Calculated properties

CdZnAsCl (R3m), P = 1.5 GPa by DFT (PBEsol) → relative change in volume ΔV/V0 -4.189 %
BiAsO₄ (I4̄), P = 0.5 GPa by DFT (PBEsol) → relative change in volume ΔV/V0 -5.702 %
Sn₃ZnO₄ (R3m), P = 1 GPa by rev-vdW-DF2 → relative change in volume ΔV/V0 -1.796 %
Mg7MnAs4 (P-42m), at 3 GPa by DFT (PBE) → relative change in volume ΔV/V0 -7.241 %